Calculated properties

Task: estimate the optB86b-vdW result for Ta2Te3 [C2/m].
Answer: formation energy -0.34 eV/atom

Q: What does r2SCAN+rVV10 give for Ca₂BiAt [No. 194]?
A: The formation energy is -1.26 eV/atom.

Task: estimate the r²SCAN result for Sn₂Nb₂O₇ [No. 7].
Answer: formation energy -2.28 eV/atom

Task: estimate the r²SCAN result for Y3ScGa4O12 [Ia-3].
Answer: formation energy -3.04 eV/atom